Computed values

1T-chromium ditelluride / r²SCAN+rVV10 / formation energy: -0.4 eV per atom
Ga7 Pt3 in Im3̄m / r²SCAN / formation energy: -0.6 eV per atom
As3 Sb1 Se6 in P1̄ / r²SCAN+rVV10 / formation energy: -0.2 eV per atom
La11 O26 V4 in P1̄ / r²SCAN / formation energy: -3.5 eV per atom
Cd1 Cu2 Pb1 S2 Te2 in C2 / r²SCAN+rVV10 / formation energy: -0.3 eV per atom
S3 Se1 Zn4 in R3m / r²SCAN / formation energy: -0.9 eV per atom
P1 Pt5 Ti1 in P4/mmm / r²SCAN / formation energy: -0.7 eV per atom
C1 Te1 Y2 in R3̄m / HSE / formation energy: -1.0 eV per atom
Ru1 Se5 Y6 in C2/m / HSE / formation energy: -1.7 eV per atom
aluminum nitride (AlN) in F4̄3m / r²SCAN+rVV10 / formation energy: -1.7 eV per atom [measured: AlN (hexagonal, P63mc): formation enthalpy = -318.6 kJ/mol]
Au1 Cl1 S1 in P1̄ / HSE06+D3 / formation energy: -0.2 eV per atom
Al3 La1 O7 Sr1 in Cmm2 / r²SCAN / formation energy: -3.4 eV per atom